GdHI2 [P63/mmc, #194] was studied in r2SCAN+rVV10, where its energy of formation equals -1.39 eV/atom.
Within Eliashberg theory (on r2SCAN's linear response, with PBEsol's spin-orbit correction), zeta-Fe2N-type W2C is found to have a coherence length without defects in r2SCAN, with any correction for spin-orbit coupling of 39 nm, a product of λ and the phonons' mean square energy in r2SCAN, with any correction for spin-orbit coupling of 825 meV² and a logarithmic mean energy of the phonons that couple in r2SCAN, with any correction for spin-orbit coupling of 18.1 meV.
Yb9Sn3O2 [P-3m1, #164] was studied in r2SCAN meta-GGA, where its shear modulus equals 42 GPa and its Young's modulus equals 102 GPa.
Within r2SCAN+rVV10, the (170) surface of CaNiIn2 [Cmcm] (no spin) is found to have a work function of 3.33 eV.